## MgV2S6 (space group C2/m, no. 12)
PBEsol+DMFT results
computed band gap: 0.87 eV

## ordered Al0.5Ga0.5PO4 (space group C2, no. 5)
PBE0 results
remark: without LO-TO splitting
maximum zone-center phonon frequency (no LO-TO splitting): 1241 1/cm

## B2PSb (space group R3m, no. 160)
DFT (LDA) results
volume: 14.2 Å3/atom

## InGaS2Se (space group Cm, no. 8)
MACE-MPA-0 (machine-learned potential) results
ΔHf: -0.58 eV per atom

## Mg2TeSe (space group P4/mmm)
DFT (r2SCAN) results
ω_max(Γ) of the simulation cell: 241.5 1/cm
alloy formation enthalpy from the Fm-3m parent compounds MgSe and MgTe: 58.31 meV atom⁻¹

## HfW2SiC4 (space group P3m1)
DFT-PBEsol results
C33: 266.6 GPa
C44: 44.22 GPa
VRH Poisson's ratio: 0.395
longitudinal wave speed cL in a polycrystal: 5.276 km s⁻¹
polycrystalline transverse sound velocity: 2.199 km s⁻¹
θD from elastic constants: 316.1 K

## NbTi2 (space group Fd-3m)
DFT (LDA) results
net magnetic moment μ: 0.00 μB/atom

## MgPdCuSi (space group F-43m)
GAM results
ΔHf: -0.42 eV per atom

## CaLaRhCo (space group Amm2)
DFT-PBEsol results
ΔHf: -0.18 eV per atom

## AgAl3As2Se2 (space group P-4m2)
DFT-PBEsol results
volume: 23.5 Å3/atom

## ordered Hf0.5Ti0.5Au (space group P4mm, no. 99), at 2.5 GPa
DFT (r2SCAN) results
lowest zone-center optical phonon frequency (negative if imaginary): 100.0 1/cm

## Ga2Ge2O7 (space group C2/m, no. 12)
r²SCAN+D3(BJ) results
ΔHf: -1.89 eV per atom

## Cd2HgZnS4 (space group R3m), +2% uniaxial strain along [1-100]
DFT-PBEsol results
remark: without LO-TO splitting
maximum zone-center phonon frequency (no LO-TO splitting): 319 1/cm

## ordered In0.5Ga0.25Al0.25Sb (space group Amm2, no. 38)
DFT-PBEsol results
bulk modulus K: 47 GPa

## Sb3Se2 (space group R-3m, no. 166)
PET-OMAD-S (machine-learned potential) results
lowest zone-center optical phonon frequency (negative if imaginary): 57.68 1/cm

## ordered Cd0.4Zn0.6S0.8Se0.2 (space group R3m, no. 160)
DFT (r2SCAN) results
orientationally averaged effective hole mass (harmonic average): 0.417 m_0

## SrZn2P2 (space group I4/mmm)
DFT (r2SCAN) results
orientationally averaged effective hole mass (harmonic average): 0.331 m_0

## Ge3Sn (space group P-3m1)
DFT (r2SCAN) results
ΔHf: 0.06 eV per atom

## AuCNS (space group R3m, no. 160)
DFT (r2SCAN) results
orientationally averaged effective hole mass (harmonic average): 0.603 m_0

## WAl5 (space group R-3c, no. 167)
DFT-PBEsol results
electrical resistivity at 300 K: 18.4 uOhm cm

## Hg4S3Se (space group Pmn21)
PET-OMat-S (machine-learned potential) results
lowest zone-center optical phonon frequency (negative if imaginary): 22.76 1/cm

## HfS3 (space group P21/m, no. 11)
r²SCAN+D3(BJ) results
volume: 20.4 Å3/atom

## BSi2P (space group I-42d, no. 122), at 8 GPa
hybrid DFT (HSE06) results
volume: 14.3 Å3/atom

## TiNbCo10 (space group C2/m)
SevenNet-0 (machine-learned potential) results
Hill shear modulus: 62.79 GPa
Young's modulus (Voigt–Reuss–Hill average): 168.7 GPa
ω_max(Γ) of the simulation cell: 267.0 1/cm
alloy formation enthalpy from the Cmmm parent compounds TiCo5 and NbCo5: -0.040 meV atom⁻¹
VRH Poisson's ratio: 0.343
longitudinal wave speed cL in a polycrystal: 5.473 km s⁻¹